First-principles data

[ωB97X-D3(BJ)] gaseous TeMe(NHtBu), name: (tert-butylamido)(methyl)tellurium: r(Te-C) (center to ligand) = 2.117 angstrom, Te–N interatomic distance = 2.014 angstrom, θ_C-Te-N = 94 °